Simulation summary

[r2SCAN] half-Heusler MgCuSb: density of states within about 0.4 eV of the Fermi energy = 0.111 states/eV per atom
[WC] zirconium cobalt phosphide (Zr2CoP) (P2_1/m, monoclinic): density of states within about 0.4 eV of the Fermi energy = 0.843 states/eV per atom
[PBEsol] body-centered tetragonal Sn (I4/mmm, tetragonal): density of states within about 0.4 eV of the Fermi energy = 0.545 states/eV per atom
[PBE] intermetallic FeCo3 (Pmm2, orthorhombic): density of states within about 0.4 eV of the Fermi energy = 1.212 states/eV per atom, spin polarization near the Fermi level = -51.33 %, maximum atom-resolved spin moment = 2.488 Bohr magnetons
[PBE+D3(BJ)+SOC] AgCu2Sn (P3m1): density of states within about 0.4 eV of the Fermi energy = 0.319 states/eV per atom
[r2SCAN+rVV10] LiNbNCl (P-6m2, hexagonal) (remark: doubtful): density of states within about 0.4 eV of the Fermi energy = 0.391 states/eV per atom
[r2SCAN] intermetallic PdPtCd4Zn2 (Pmm2, orthorhombic), periodic 1/1 multilayer: density of states within about 0.4 eV of the Fermi energy = 0.312 states/eV per atom
[r2SCAN] intermetallic MnNi3Zn4 (P4/mmm, tetragonal): density of states within about 0.4 eV of the Fermi energy = 0.440 states/eV per atom, spin polarization near the Fermi level = -29.39 %, maximum atom-resolved spin moment = 3.392 Bohr magnetons